PBEsol on r2SCAN+rVV10 geometries gives a free-standing (-111) film of 6 cation layers cut from monoclinic (P21/c) HfO2 (with 2 H2O taken up on each face, doped with 2 N for O and 1 O vacancy per 44 Å² cell, dopants in the outermost cation layer) (remark: the same calculation in r2SCAN+rVV10 missed its lab check) a dopant segregation energy ΔE$_{seg}$ from the middle of the film (negative when favoured) of -1.889 eV per N.
LDA on r2SCAN+rVV10 geometries predicts that an M-phase (P21/c) Hf$_{0.5}$Zr$_{0.5}$O$_{2}$ ($\bar{1}$11) film with 6 layers of metal ions and vacuum on both sides (Hf and Zr in alternate planes, bare, doped with 1 N for O and 1 F for O per 44 Å² cell, dopants in the second cation layer) (remark: the same calculation in r2SCAN+rVV10 missed its lab check) has a dopant segregation energy ΔE$_{seg}$ from the middle of the film (negative when favoured) of -0.144 eV per N.